## hydroxylated monoclinic HfO2(-111), with 2.3 terminal OH and 2.3 bridging OH per nm², reaction Hf(NMe2)4 → Hf(NMe2)3* + NMe2* (with further changes of bonds; Hf(NMe2)4 = tetrakis(dimethylamido)hafnium), 1.31 nm² cell
r²SCAN+rVV10 results
partial charge of the reacting O atom at the transition state from Bader analysis: -1.31 e
partial charge of the reacting N atom at the transition state from Bader analysis: -1.24 e

## amorphous SiO<sub>2</sub> with 4.1 OH per 100 Å² of surface, reaction O-[C3H9Si]* + SiH(NMe2)3 → O-SiH(NMe2)2* + [C3H9Si]NMe2 (SiH(NMe2)3 = tris(dimethylamino)silane) at a full inhibitor layer of (dimethylamino)trimethylsilane (bound by SiMe3(NMe2) + H* → SiC3H9* + C2H7N; 2.8 per nm²), less one molecule per cell,, cell footprint 1.45 nm²
r²SCAN+rVV10 results
remark: one patch of a glass that a learned potential made; the slab has a lower form
partial charge of the reacting O atom at the transition state from Bader analysis: -1.61 e
partial charge of the reacting N atom at the transition state from Bader analysis: -1.56 e

## chlorinated α-Al2O3(0001), with 5.1 terminal Cl and 5.1 bridging OH per nm², etch step *AlCl + *O + HF(g) + HF(g) → *AlCl-F + *O-H + HF(g) (HF splitting its H-F bond over AlCl and O, with a second HF as the proton's relay), 1.37 nm² cell
r²SCAN+rVV10 results
remark: the saddle covers only a later part of the step; charges from the smooth valence density
net atomic charge of the reacting O in the TS from Bader analysis: -1.55 e
net atomic charge of the reacting Al in the TS from Bader analysis: 2.48 e